DFT results

DD-RSH-CAM gives the Zn(i) defect in orthorhombic HfZrO4 (space group Cmmm) a shortest Zn–O bond length, q = +2 of 1.92 Å, a shortest Zn–O bond length, q = +1 of 1.91 Å and a shortest Zn–O bond length, q = 0 of 1.91 Å. DD-RSH-CAM gives the Zn(Sn) defect in romarchite (SnO) a shortest Zn–O bond length, q = 0 of 2.01 Å and a displacement of Zn from the lattice site in charge state 0 of 0.57 Å. DD-RSH-CAM gives Zn on Al's site in YAG (Y3Al5O12) (space group Ia-3d) (on the 24d site with 4 O neighbours at a mean 1.77 Å) a shortest Zn–O bond length, q = +3 of 1.79 Å, a displacement of Zn from the lattice site in charge state +3 of 1.44 Å, a shortest Zn–O bond length, q = +2 of 1.79 Å, a displacement of Zn from the lattice site in charge state +2 of 1.05 Å, a shortest Zn–O bond length, q = 0 of 1.87 Å and a displacement of Zn from the lattice site in charge state 0 of 0.20 Å. r2SCAN predicts that Zn on Zr's site in Pb2ZrTiO6 (space group R3m) (remark: this charge state isn't settled) has a shortest Zn–O bond length, q = -1 of 2.03 Å, a displacement of Zn from the lattice site in charge state -1 of 0.09 Å, a shortest Zn–O bond length, q = -2 of 1.99 Å and a displacement of Zn from the lattice site in charge state -2 of 0.16 Å. r2SCAN predicts that the Zn(i) defect in tetragonal HfSiO4 (space group I4_1/amd) has a shortest Zn–O bond length, q = +2 of 1.91 Å, a shortest Zn–O bond length, q = 0 of 1.83 Å and a shortest Zn–O bond length, q = -2 of 1.88 Å. HSE06 gives Zn on Si's site in Si2ON2 (space group Cmc21) a shortest Zn–O bond length, q = +2 of 1.79 Å, a displacement of Zn from the lattice site in charge state +2 of 1.31 Å, a shortest Zn–O bond length, q = +1 of 1.80 Å, a displacement of Zn from the lattice site in charge state +1 of 0.19 Å, a shortest Zn–O bond length, q = 0 of 1.82 Å and a displacement of Zn from the lattice site in charge state 0 of 0.19 Å. HSE06 predicts that the Zn(Nb) defect in ferroelectric LiNbO3 has a shortest Zn–O bond length, q = -3 of 2.01 Å and a displacement of Zn from the lattice site in charge state -3 of 0.00 Å.